Calculated properties

With r²SCAN+rVV10, we obtain for cubic ZnS(110) grown on trigonal Cs₂PtC₂(101̄0) a W_sep of 0.220 J/m^2, a shortest interatomic distance across the interface of 3.57 Å and an interface dipole potential step ΔV of 1.03 eV.